With rev-vdW-DF2, we obtain for the surface reaction CH3CHCHC_ads → CH3CCHC_ads + H_ads on single-crystal Ru(10-11) (remark: this method missed its lab check) an activation barrier from the adsorbed reactant of 0.32 eV.
With rev-vdW-DF2, we obtain for the reaction NO* → N* + O* on Al/Rh-terminated RhAl(110) a N-O distance in the transition state (breaking bond) of 1.88 Å, a magnitude of the transition state's imaginary frequency (rigid slab) of 319 cm-1, a net Bader charge on the adsorbate in the transition state of -1.95 e and a zero-point correction to the forward barrier of -0.05 eV.
With r2SCAN, we obtain for Ga migration by the interstitial mechanism in HfZrO4 (space group Pc) (an ordered alloy, path: the lowest for long-range travel along one line, charge +3) (remark: a rival form or path lies close; not checked against measurements) a lowest principal value of the saddle's elastic dipole less the ground state's orientation average (positive if it expands the crystal) of -14.0 eV, a middle principal value of the saddle's elastic dipole less the ground state's orientation average (positive if it expands the crystal) of -3.8 eV and a highest principal value of the saddle's elastic dipole less the ground state's orientation average (positive if it expands the crystal) of 7.7 eV.
With r²SCAN on HSE06 geometries, we obtain for the V_B–V_N center in cubic BN (charge +1, spin 1/2, about Cs symmetry, nucleus: B with 4 N at 1.47 to 1.60 Å, 3.06 Å from the atom with the most spin, mean of 2 alike) a quadrupole coupling eQVzz/h of ¹¹B of -1.37 MHz and a net spin on the atom (in its Voronoi cell) of -0.003 electrons.
Calculations on the gas-phase reaction In(dmap)3 + H2O → In(OH)(dmap)2 + Hdmap (dmap: 1-dimethylamino-2-propoxo) with r²SCAN-D4//PBE0-D3(BJ) (remark: not checked against measurements) yield a reaction enthalpy at 298 K of 17.0 kJ/mol.
Calculations on a free-standing ZrO2 slab (parent phase: tetragonal P42/nmc, orientation: (110), cation layers: 6) (1 adsorbed HF per face per 26 Å² surface unit cell, indices based on a 3.6 × 3.6 × 5.2 Å unit cell) with PBEsol on r²SCAN+rVV10 geometries (remark: not checked against measurements; it may have no barrier to the lower form; sensitive to the arrangement of H; only metastable) yield a magnitude of the difference between its faces' vacuum levels of 0.01 eV.
Calculations on gas-phase dissociative attachment (e + Ir(SiH3)(CO) → SiH3⁻ + Ir(CO)) with B2GP-PLYP-D3(BJ)//ωB97X-D3(BJ) (remark: not checked against measurements; includes a large, rough spin-orbit shift) yield a thermochemical threshold energy at 0 K of 1.78 eV.
With r2SCAN, we obtain for N on O's site in amorphous In-Zn oxide (In:Zn = 1:1) (charge +1, as N bonded to an O, with O bonded to Zn at 2.04 Å, In at 2.12 Å, and N bonded to Zn at 1.96 Å, In at 2.15 Å, In at 2.26 Å) (remark: a learned potential made the glass) a O-N bond length of 1.528 Å, a highest harmonic wavenumber of the defect's atoms, with the host held of 770 cm-1, a Bader charge of that O of -0.91 e and a Bader charge of that N of -0.91 e.
With r2SCAN, we obtain for an O atom (bonded to 2 In and 1 Zn; 3.52 Å from the defect) at an O vacancy (charge +2; the missing O was bonded to 2 In, 1 Ga and 1 Zn; nearest metals Ga at 2.2 Å, Zn at 2.4 Å, In at 2.4 Å, In at 3.0 Å and Zn at 3.4 Å) in a-InGaZnO4 (remark: such values missed their lab check; a learned potential made the glass) a quadrupole coupling C_Q of ¹⁷O of 3.98 MHz and a field-gradient asymmetry η of 0.41.
With PBEsol on HSE06 geometries, we obtain for As on Si's site next to C on Si's site in alpha-quartz SiO2 (space group P3221) (charge 0, spin 1/2, about C1 symmetry, nucleus: C with 4 O at 1.38 to 1.40 Å, part of the defect, 2.95 Å from the atom with the most spin) (remark: this charge is never the stable one) an isotropic ¹³C hyperfine coupling a of -9.04 MHz, an axial ¹³C hyperfine coupling b (A∥ = a + 2b) of 1.78 MHz and a net spin on the atom (in its Voronoi cell) of 0.001 electrons.
With rev-vdW-DF2//r²SCAN+rVV10, we obtain for aniline adsorbed on β-Si3N4(0001) with 6.0 F and 6.0 NH per nm² (coverage 0.67 per nm², intact) (remark: not checked against measurements) an adsorption energy (negative if bound) of -0.58 eV.
With HSE06, we obtain for samarium-doped HfO2 in the polar Pca2_1 phase, Sm on 18.8% of cation sites with compensating V_O on 4.69% of O sites (fully relaxed (zero stress), one Hf26Sm6O61 SQS realization, single ferroelectric domain, Voigt axes 1 ∥ long lattice vector and 3 ∥ P counted from fluorite) (remark: not checked against measurements; the polar phase is strongly distorted) a piezoelectric constant e33 of -0.52 C/m², a piezoelectric constant e31 of -0.44 C/m², a piezoelectric constant e32 of -0.36 C/m², a piezoelectric constant e15 of 0.12 C/m² and a piezoelectric constant e24 of 0.51 C/m².
Calculations on a free-standing (0001) slab, 1.28 nm thick, of CW (space group P-6m2) (atomic layers: 9, termination: W on both faces) with RPBE on rescaled r²SCAN geometries (remark: this method missed its lab check on elements' work functions) yield a work function of 4.84 eV.
With LAK on r²SCAN geometries, we obtain for an O atom (bonded to 2 In and 1 Zn; 2.97 Å from the defect) at an O vacancy (charge 0; the missing O was bonded to 2 Ga and 1 Zn; nearest metals Ga at 1.5 Å, Ga at 1.8 Å, Zn at 2.7 Å, Ga at 3.4 Å and Zn at 3.5 Å) in amorphous In-Ga-Zn-O (In:Ga:Zn = 1:3:2) (remark: such values missed their lab check; a learned potential made the glass) a quadrupole coupling C_Q of ¹⁷O of 4.11 MHz.
With PW6B95-D3(BJ)//ωB97X-D3(BJ), we obtain for Ni(CH2CHCH2)2 + HCOOH → Ni(CH2CHCH2)(HCOO) + CH3CHCH2 (gas-phase protonolysis) (remark: the same calculation in ωB97M-V missed its lab check on activation energies) an activation enthalpy at 298 K (from separated reactants, singlet path) of 38.4 kJ/mol.
With r²SCAN+rVV10//rev-vdW-DF2, we obtain for the decomposition step of surface-bound cyclic CCCH2CHCHCCHCH to cyclic CCCHCHCCHCHCH plus adsorbed H on Rh(111) (remark: not checked against measurements; the slab's lower magnetic state isn't used) a reaction energy (each species adsorbed separately) of -0.42 eV.
Calculations on a 6-layer stack of H-MoTe2 in AbA BcB CaC AbA BcB CaC stacking (stacking written from the bottom layer up, anion sites capitalized) with optB86b-vdW (remark: not checked against measurements) yield a spacing between the facing atomic planes of layers 1 and 2 (from the bottom) of 3.446 Å, a spacing between the facing atomic planes of layers 2 and 3 (from the bottom) of 3.450 Å, a spacing between the facing atomic planes of layers 3 and 4 (from the bottom) of 3.451 Å, a spacing between the facing atomic planes of layers 4 and 5 (from the bottom) of 3.450 Å and a spacing between the facing atomic planes of layers 5 and 6 (from the bottom) of 3.448 Å.
With ωB97M-V//ωB97X-D3(BJ), we obtain for the gas-phase dissociative ionization e⁻ + NEt3 → CH3CHN(CH2CH3)2⁺ + H + 2 e⁻ (parent molecule: triethylamine) a thermochemical threshold energy at 0 K of 8.66 eV.
Calculations on the gas-phase dissociative ionization e⁻ + PGMEA → CH3OCH2CH(O)CH3⁺ (rearranged) + CH3CO + 2 e⁻ (parent molecule: 1-methoxy-2-propyl acetate) with PBE0-D3(BJ)//ωB97X-D3(BJ) yield a thermochemical threshold energy at 0 K of 9.80 eV.
Calculations on 9R Li (space group R-3m) with RPBE + Boltzmann transport with electron-phonon scattering yield a phonon-limited resistivity at 295 K (along a) of 9.65 μΩ cm, a phonon-limited resistivity at 295 K (along c) of 9.14 μΩ cm, a phonon-limited resistivity at 295 K (from the conductivity's mean over directions) of 9.47 μΩ cm and an electron mean free path at 295 K, as ρλ over the phonon-limited resistivity of 10.4 nm.
With PBEsol, we obtain for B19 MoRh (b is the shortest and c the longest lattice vector) (remark: the lattice has imaginary phonons at 295 K in one or more functionals) a lattice constant a of 4.384 Å, a lattice constant b of 2.722 Å and a lattice constant c of 4.777 Å.
Calculations on an isolated Ru adatom on Ru-doped Co(0001) (25% substitution in the first layer) with transition-state theory on r²SCAN+rVV10 with RPBE's prefactor (remark: not checked against measurements; the added element's arrangement is assumed) yield a rate per path of hopping in the easiest direction (25 °C) of 1600 s⁻¹, a rate per path of hopping in the easiest direction (100 °C) of 110000 s⁻¹, a rate per path of hopping in the easiest direction (250 °C) of 1.3e+07 s⁻¹ and a rate per path of hopping in the easiest direction (400 °C) of 1.9e+08 s⁻¹.
With HSE06 on r²SCAN geometries, we obtain for an In atom (bonded to 5 O; 2.81 Å from the defect) at an O vacancy holding one H (charge -1; as H on metal; the missing O was bonded to 3 In; nearest metals In at 1.9 Å, In at 2.0 Å, In at 2.4 Å, In at 2.7 Å and Zn at 4.0 Å) in amorphous In-Zn-O with In:Zn = 5:1 (remark: such values missed their lab check, which had only other elements; a learned potential made the glass; the structure isn't a minimum in HSE06; it may ionize in a larger cell; metals trap two of the electrons, and in HSE06 such forms are almost never as stable as charge +1) a quadrupole coupling C_Q of ¹¹⁵In of 252 MHz.
Calculations on Ge–Si bond oxidation by peracetic acid in water (GeH2(SiH3)–SiH3 cluster model of SiGe) (extra explicit H2O: 3, etchant: 1 mol/L, mechanism: one-step oxidation) with DLPNO-CCSD(T)/CBS//B3LYP-D4 plus ωB97M-V/SMD solvation (remark: this method missed its lab check) yield a Gibbs energy of the reactant complex relative to the separated reactants (25 °C) of 26.4 kJ/mol, a Gibbs energy of the transition state relative to the separated reactants (Ge-O forms, Si-O forms, Ge-Si breaks, O-O breaks and 2 H transfers, 25 °C) of 114.5 kJ/mol and a Gibbs energy of the product complex relative to the separated reactants (25 °C) of -402.1 kJ/mol.
With transition-state theory on optB88-vdW//r²SCAN+rVV10, we obtain for the reaction Hf(NEtMe)4 → Hf(NEtMe)3* + NEtMe* (Hf(NEtMe)4 = tetrakis(ethylmethylamido)hafnium) on amorphous WO3 with 4.1 OH/nm² (model of the native oxide on W) (10 Pa gas pressure, 1.46 nm² cell) (remark: r2SCAN+rVV10 missed its lab check on sticking probabilities; from a constrained structure, not a true saddle; one patch of a glass that a learned potential made; with estimated vibrations) a log10 of the rate constant of the reaction from the adsorbed state in s⁻¹ (250 °C) of 10.0.
With ωB97M-V/SMD//B3LYP-D4 with no outer waters, we obtain for the aqueous conversion of [Ti(OH)4(H2O)2] and C10H16N2O8 into [Ti(C10H12N2O8)(H2O)] with elimination of 5 H2O (ligand, in any protonation state: ethylenediaminetetraacetate) (remark: not checked against measurements, and ωB97M-V/SMD's mean absolute error on binding constants is 8.1 log units) a log10 of the equilibrium constant at 25 °C of 27.6 and a standard Gibbs energy of reaction at 25 °C of -157.6 kJ/mol.
With r²SCAN ΔSCF on r²SCAN+rVV10 geometries, we obtain for a surface Ti atom (bonded to 5 N, and to O of the adsorbate; 0.1 Å below the adsorbate-free surface's top heavy atom) beside intact adsorbed BuOH on bare, unpassivated (100) TiN (0.86 nm⁻² coverage) (remark: its lab check passed, but had no case like this) a core-level Ti 2p3/2 binding-energy shift (relative to the substrate's own line) of 0.16 eV, an initial-state part of the Ti 2p3/2 shift (relative to the substrate's own line) of 0.25 eV and a final-state (screening) part of the Ti 2p3/2 shift (relative to the substrate's own line) of -0.09 eV.
Calculations on the reaction C2H2* → 2 CH* on Al/Ir-terminated IrAl(110) with rev-vdW-DF2 (remark: not checked against measurements) yield a reaction energy (each species adsorbed separately) of 1.17 eV.
Calculations on the decomposition of adsorbed Si(CH3)3(OC(CH3)(CHC(CH3)(O))) to adsorbed acetylacetonate and adsorbed Si(CH3)3 on Ir(111) (acac: acetylacetonate) with rev-vdW-DF2 (remark: not checked against measurements) yield a reaction energy (each species adsorbed separately) of -0.03 eV.
With HSE06 (partly with r²SCAN force constants) + Boltzmann transport (3- and 4-phonon and isotope scattering), we obtain for wurtzite BeO (space group P6_3mc) (T = 300 K, BTE-RTA) a phonon frequency (below which 10% of the heat is carried) of 2.6 THz, a phonon frequency (below which 50% of the heat is carried) of 11 THz and a phonon frequency (below which 90% of the heat is carried) of 16 THz.
With HSE06, we obtain for the W_Si defect in 3C-CSi (space group F-43m) (remark: spin-orbit coupling matters here, and is left out; less sure for a partly filled d or f shell) a transition level above valence band (+2/+1) of 1.12 eV, a transition level below conduction band (+2/+1) of 1.11 eV, a transition level above valence band (+1/0) of 1.78 eV and a transition level below conduction band (+1/0) of 0.45 eV. As measured, CSi (4H, P63mc) has a defect level below the conduction band of 1.45 eV (for W, deep donor (+/0), approximate optical photoionization threshold, photo-induced absorption threshold).
Calculations on Cl_i defect in amorphous In-Ga-Zn oxide, cation ratio In:Ga:Zn = 5:1:3 (at a site where it rests at charge -1 as a chloride ion, with Cl bonded to In at 2.38 Å, Zn at 2.50 Å, Ga at 2.67 Å, Fermi level at the conduction band minimum, against ½Cl2) with r2SCAN (remark: a learned potential made the glass; not checked against measurements; one site in one model) yield a formation energy (charge -1) of -0.64 eV.